DFT results

α-cristobalite SiO2(101) with 4.9 single silanols per nm², band of the Si-O stretch of OH bonded to Si (one mode per cell) at the reacting site after the step O-SiMe3* + InMe3 → O-InMe2* + SiMe4 (earlier: SiMe3(NMe2) binds at O-H and loses NMe2 as HNMe2), 1.6 nm² cell
functional: rev-vdW-DF2
remark: such values missed their lab check in r2SCAN+rVV10; the product may have lower forms
harmonic vibrational wavenumber ν̃: 896 cm⁻¹

one Cs atom on free-standing monolayer 1H-MoS2 with a 21.8° tilt boundary of pentagons and heptagons, with S-S bonds, where it lands
functional: r2SCAN+rVV10
remark: this method missed its lab check
perpendicular distance from the mid-plane of the sheet: 4.26 angstrom

clean m-HfO₂(001), surface O atom (bonded to 2 Hf, and to C of the adsorbate; 0.2 Å below the adsorbate-free surface's top heavy atom) beside intact adsorbed CO2, surface coverage 0.95 nm⁻²
functional: r2SCAN ΔSCF on r2SCAN+rVV10 geometries
remark: its lab check passed, but had no case like this; the surface is metastable, as it has a lower form
O 1s core ionization energy (relative to the vacuum level of the surface with no adsorbate, calibrated using one experimental peak): 538.11 eV
O 1s BE shift from the substrate signal: 2.06 eV
initial-state term of ΔEB(O 1s) relative to the substrate line: 1.17 eV
O 1s final-state shift vs. the substrate line: 0.89 eV

TaBr₅ on Al₃Ta(110) with Al termination and an H precoverage of 17.2 per nm², A = 1.4 nm²
functional: RPBE//rev-vdW-DF2
remark: the same calculation in rev-vdW-DF2 missed its lab check on clean surfaces; the surface itself rearranges; the layer rearranges into a higher form than its reference, and a lower one may exist; it may split as it lands; the search may have missed a lower arrangement of the layer; may include a further rebuilding of the surface
adsorption energy E_ads (negative = bound): 0.21 eV
shift in adsorption energy vs. the clean surface (positive if weaker): 1.14 eV